DFT results

Calculations on K$_2$FeP$_2$O$_7$ (P$\bar{4}$2$_1$m) with r²SCAN+U yield a one-dimensional rms displacement of K atoms at 298 K of 0.128 Å, a one-dimensional rms displacement of Fe atoms at 298 K of 0.105 Å, a one-dimensional rms displacement of P atoms at 298 K of 0.091 Å and a one-dimensional rms displacement of O atoms at 298 K of 0.126 Å. Calculations on electrons in 1T-ZrS2 (P-3m1) with PBEsol on HSE06 bands yield a 300 K charge-carrier drift mobility parallel to the a-axis of 38 cm²/Vs and a drift mobility along the c axis at 300 K of 13 cm²/Vs. With HSE06, we obtain for BaLaCuSe$_3$ (Pnma) a high-frequency dielectric constant ε$_∞$ of 6.21, a RI of 2.49, a birefringence of 0.150, a normal-incidence reflectance below the band gap of 0.183 and an electronic dipole polarizability of 25.1 Å³ per formula unit. With HSE06 + spin-orbit coupling, we obtain for SrInAs (Pnma) an intrinsic σ/τ along c at 300 K of 26 ×10¹⁸ per Ω m s, an intrinsic σ/τ along c at 600 K of 29 ×10¹⁸ per Ω m s and an intrinsic σ/τ along c at 900 K of 33 ×10¹⁸ per Ω m s. Calculations on ecandrewsite (zinc metatitanate) with r2SCAN yield an average on-site force constant of Zn of 131 N/m, an average on-site force constant of Ti of 374 N/m and an average on-site force constant of O of 207 N/m. Calculations on electrons in SmAlGe (I41md) with HSE06 yield a 600 K Seebeck coefficient when doped to 1e+18 carriers per cubic centimeter of 6 uV/K, a 600 K Seebeck coefficient when doped to 1e+19 carriers per cubic centimeter of 2 uV/K, a 600 K Seebeck coefficient when doped to 1e+20 carriers per cubic centimeter of -37 uV/K and a 600 K Seebeck coefficient when doped to 1e+21 carriers per cubic centimeter of -90 uV/K. With r2SCAN, we obtain for BaSi$_4$O$_9$ (P$\bar{6}$c2) a hole Fröhlich polaron binding energy of 438 meV and a large-polaron binding energy for electrons of 187 meV. Calculations on Ba4SbPO (I4mm) with r²SCAN+rVV10 yield a V/N of 34.0 Å3/atom. Calculations on O6 Sc1 Sn1 Ta1 (#102) with r2SCAN yield a square of the largest thickness-shear coupling factor k of 0.3 %, a largest effective transverse piezoelectric coefficient of a clamped film of 0.39 C/m² and a largest energy harvesting figure of merit e$_{31}$,f²/ε of 0.79 GPa. With HSE06 + spin-orbit coupling, we obtain for holes in the valence band of AgCu$_2$TaS$_4$ (P$\bar{4}$2m) a maximum power factor per unit relaxation time (PF/τ) at 300 K of 12 ×10¹⁰ W/(m K² s), a maximum power factor per unit relaxation time (PF/τ) at 600 K of 32 ×10¹⁰ W/(m K² s) and a maximum power factor per unit relaxation time (PF/τ) at 900 K of 48 ×10¹⁰ W/(m K² s). With r²SCAN+rVV10, we obtain for Al(OH)$_2$Cl·2H$_2$O (C2/c) a largest phonon frequency in the Brillouin zone of 3758 cm⁻¹, a maximum ω$_{LO}$(Γ) of 3757 cm⁻¹, a mean phonon frequency of 1027 cm⁻¹, a Debye temperature from the first moment of the phonon density of states of 1970 K, a width of the widest forbidden frequency range between phonon bands of 1757 cm⁻¹ and a ZPE of 191.0 meV atom⁻¹. Calculations on MgTe (magnesium telluride) (R$\bar{3}$m) (at T = 300 K) with r²SCAN+rVV10 yield a median heat-carrier speed in the least thermally conductive direction of 0.82 km s⁻¹ and a median lifetime of the phonons responsible for heat conduction along the hardest heat-flow direction of 49 ps.